Simulation summary

rev-vdW-DF2 gives the reaction BHN(C(CH3)(NCH3))(CH3)* → Me-amd* + BH* on Ru(10-15) (Me-amd: N,N'-dimethylacetamidinate) (remark: not checked against measurements; a bond is so stretched that an adsorbate may be little more than its pieces) a surface reaction energy ΔE, each adsorbate in its own cell of -0.18 eV.

rev-vdW-DF2//r2SCAN+rVV10 predicts that the reaction Mo(NMe2)4 → Mo(NMe2)3* + NMe2* (Mo(NMe2)4 = tetrakis(dimethylamido)molybdenum) on pristine Mo(110) (slab cell with a surface area of 1.12 nm²) (remark: not checked against measurements; other bonds change too) has a ΔE, separated reactants → adsorbed products of -4.69 eV.

r2SCAN+rVV10 predicts that the reaction HfCp(NMe2)3 → C11H22HfN3* + H* (by C-H scission; HfCp(NMe2)3 = (cyclopentadienyl)tris(dimethylamido)hafnium) at a full inhibitor layer of trimethoxy(phenyl)silane (bound by SiPh(OMe)3 → SiC9H13O3* + ½ H2; 1.3 per nm²) on pristine W(110) (slab cell with a surface area of 1.48 nm²) (remark: not checked against measurements; other bonds change too) has a ΔE, separated reactants → adsorbed products of -1.82 eV.

rev-vdW-DF2 predicts that the step MoO(OH)Cl$_2$* + H* → MoOCl$_2$* + H$_2$O* on the Si-terminated (112) facet of the tetragonal phase of MoSi$_2$ (remark: this method puts whole depositions too far uphill) has a surface reaction energy ΔE, each adsorbate in its own cell of 0.85 eV.

rev-vdW-DF2 on r2SCAN+rVV10 geometries predicts that the reaction Si-C + H2O → Si-OH + H-C of one molecule with one Si-C bond in Si$_{36}$N$_{22}$C$_{28}$H$_{54}$ model of a-SiCN:H at 39 at% H (at a representative 1.85 Å Si–C bond, attacked Si coordinated by 1 H, 1 N and 2 C, leaving C by 1 H and 3 Si at 106°, 110° and 116° to the bond) (remark: the same calculation in r2SCAN+rVV10 missed its lab check on reaction energies; the glass is a bond-switching model) has a reaction energy ΔE referenced to the isolated molecule and the bare glass, negative if favorable of 0.50 eV.

HSE06-D3(BJ)//r2SCAN+rVV10 with a CCSD(T) cluster correction gives the etch step (*O)Si(CH3)3 + HF(g) + NH3(g) → *OH + NH3(g) + SiF(CH3)3(g) (HF breaking the last Si-O back bond, with NH3 as the proton's relay) on OH-terminated SiO$_2$(101) (α-cristobalite, single silanols, 4.9 OH nm⁻²) (1.63 nm² slab model) (remark: not checked against measurements; other bonds change too) a reaction energy from separated reactants to separated products of 0.05 eV, a reaction energy from separated reactants to adsorbed products of -1.05 eV and a desorption energy E$_{des}$ of both gas-phase products of 1.10 eV.

rev-vdW-DF2//r2SCAN+rVV10 predicts that the ligand transfer O* + MoF6 → O-MoF5* + F*, which hands F to a top Ga atom (originally bonded to 3 O) on bare β-Ga2O3(010) (1.37 nm² cell) (remark: not checked against measurements; other bonds change too; the surface is metastable, as it has a lower form) has a reaction energy from the separated reactants to the product, at the best site found of -2.85 eV.

r2SCAN on r2SCAN+rVV10 geometries predicts that the reaction Al-O + HF → Al-F + H-O of one molecule with one Al-O bond in amorphous phase of Zr$_2$Al$_2$O$_7$ (reaction at Al in 6-fold O coordination, cleaving a representative 1.85 Å bond to O that is linked to 2 Al and 1 Zr at 111° and 114° to the cleaved bond) (remark: the same calculation in r2SCAN+rVV10 missed its lab check on reaction energies; a learned potential made the glass; other bonds change too; the search is unsure in glasses with a metal; the molecule falls apart with no barrier; the attacked bond doesn't fully break) has a reaction energy ΔE referenced to the isolated molecule and the bare glass, negative if favorable of -0.34 eV.

optB88-vdW//r2SCAN+rVV10 predicts that the reaction [C2H3O2]* + Hf(NMe2)4 → NMe2* + [C2H3O2]Hf(NMe2)3* (Hf(NMe2)4 = tetrakis(dimethylamido)hafnium) at a full inhibitor layer of acetic acid (bound by AcOH → C2H3O2* + H*; 3.2 per nm²), less one molecule per cell, on bare C54-TiSi$_2$(001) slab (slab cell with a surface area of 1.57 nm²) (remark: not checked against measurements; the slab has a lower form) has a ΔE, separated reactants → adsorbed products of -1.31 eV.

r2SCAN+rVV10//rev-vdW-DF2 predicts that the reaction Rh(acac)* → Rh* + acac* on Rh(111) (acac: acetylacetonate) (remark: this method puts whole depositions too far uphill; the slab's lower magnetic state isn't used) has a surface reaction energy ΔE, each adsorbate in its own cell of 0.08 eV.

r2SCAN+rVV10//rev-vdW-DF2 predicts that the decomposition of adsorbed SiClI to adsorbed SiCl and adsorbed I on silicon-terminated TiSi(210) (indexed with b < c < a) (remark: not checked against measurements) has a surface reaction energy ΔE, each adsorbate in its own cell of 0.12 eV.

rev-vdW-DF2 predicts that the H-transfer step from adsorbed CHCH(O)CHC to the Ir(111) surface, CHCH(O)CHC* → CCHCH(C)O* + H* (remark: not checked against measurements) has a surface reaction energy ΔE, each adsorbate in its own cell of 0.01 eV.

optB88-vdW//rev-vdW-DF2 gives the elementary step CH$_3$NH$_2$* → CH$_3$NH* + H* on the Ni-terminated (100) surface of δ-Ni$_2$Si (axes b < a < c) (remark: not checked against measurements) a surface reaction energy ΔE, each adsorbate in its own cell of 0.23 eV.

HSE06-D3(BJ)//r2SCAN+rVV10 gives the etch step (*Si)SiCl3 + Cl(g) → *Si• + SiCl4(g) (Cl• breaking the last Si-Si back bond; once the site has reacted with 2 HCl) on Si(100)-(2×1), with one H on each dimer atom (1.18 nm² cell) (remark: not checked against measurements; without the halogen atom's spin-orbit coupling) a reaction energy from the separated reactants to the separated products of -1.94 eV.

optB88-vdW//r2SCAN+rVV10 gives the reaction O-H* + HfCp(OMe)3 → O-Hf(C5H5)(OMe)2* + MeOH (HfCp(OMe)3 = (cyclopentadienyl)trimethoxohafnium) on amorphous MoO3 with 4.1 OH per nm² (a model of molybdenum's native oxide) (1.46 nm² cell) (remark: not checked against measurements; one patch of a glass that a learned potential made) a reaction energy from the separated reactants to the separated products of -1.15 eV and a reaction energy from the separated reactants to the separated products, with the surface annealed of -1.32 eV.

r2SCAN+rVV10 gives the reaction H(g) + NH2* → NH* + H2(g) (abstraction by a radical) at a surface Si atom at a step's edge on otherwise H-covered 4H-SiC(000-1) with bilayer steps (a neighbouring Si bears H, 2.62 nm² cell) (remark: not checked against measurements) a reaction energy from separated reactants to separated products of 0.13 eV.

optB88-vdW//rev-vdW-DF2 gives the reaction NH3* + I* → NH2* + HI* on Si-terminated NbSi2(10-12) (remark: not checked against measurements) a surface reaction energy ΔE, each adsorbate in its own cell of 0.91 eV.